| formula | symmetry | method | result |
|---|---|---|---|
| Br6 Ge2 Mn1 | C2/m | r²SCAN+U+rVV10 shifted to the HSE06 gap | refractive index at 589 nm (at 34° from a) 2.34; refractive index at 589 nm (along b) 2.45; refractive index at 589 nm (at 48° from c) 2.46 |
| CaFe2O4-type BaEr2O4 | - | r2SCAN | elastic constant (C11) 208 GPa; elastic constant (C12) 74.3 GPa; elastic constant (C13) 86.4 GPa; elastic constant (C22) 278 GPa; elastic constant (C23) 90.9 GPa; elastic constant (C33) 218 GPa |
| Y-Ag-Zn compound YAgZn4 | F-43m | r2SCAN | electrons per atom (filled shells, Y 4d) 2.8; band centre from the Fermi level (filled shells, Y 4d) -2.64 eV; electrons per atom (filled shells, Ag 4d) 9.8; band centre from the Fermi level (filled shells, Ag 4d) -5.19 eV; electrons per atom (filled shells, Zn 3d) 10; band centre from the Fermi level (filled shells, Zn 3d) -7.87 eV |
| Pd-Cu-Au compound Pd3Cu2Au7 | Fmmm | r2SCAN | colour CIELAB (L*) 80; colour CIELAB (a*) 1; colour CIELAB (b*) 5; colour CIELAB (C*) 5 |
| cesium lithium scandium bromide (Cs3Li2ScBr8) | P-3m1 | r²SCAN+rVV10 | electrons per atom (filled shells, Cs 5p) 6.0; band centre from the valence band top (filled shells, Cs 5p) -7.15 eV; electrons per atom (filled shells, Sc 3d) 1.6; electrons per atom (filled shells, Br 4p) 5.6; band centre from the valence band top (filled shells, Br 4p) -1.85 eV |
| Y6Mg5Ge | Cmmm | r2SCAN | plasma frequency 2.41 eV; rms Fermi velocity 2.61 ×10⁵ m/s; resistivity times mean free path 23.8 ×10⁻¹⁶ Ω m²; lowest plasma frequency 2.13 eV; highest plasma frequency 2.78 eV; resistivity times mean free path along best axis 18.2 ×10⁻¹⁶ Ω m² |
| ytterbium iridium germanide (Yb2IrGe2) | C2/m | r2SCAN | interband ε2 (3 eV) 11; interband ε2 (5 eV) 7.9 |
| potassium thallium vanadium chloride (KTlVCl4) | I4mm | HSE06 | calculated least direct gap 3.82 eV; calculated band gap with spin-orbit coupling 3.56 eV |